Computed values

crystal & system & theory & remark & Bader charge of C (ground state) [e] & range of the initial-state C 1s shifts over the like atoms (highest less lowest) [eV] \\
\hline
α-cristobalite SiO2 (101) with silanol number αOH = 4.9 nm⁻² (single silanols) & C atom (in C2HO3Ru; bonded to O and Ru; one of 2 alike) of the adsorbed product of the step O-Ru(C5H5)(CO)2* + H2O → O-Ru(OH)(CO)2* + CpH (earlier: RuCpEt(CO)2 binds at O-H and loses Et as C2H6), 0.61 nm⁻² coverage & r2SCAN on r2SCAN+rVV10 geometries & the product may have lower forms & 1.06 & 0.28 \\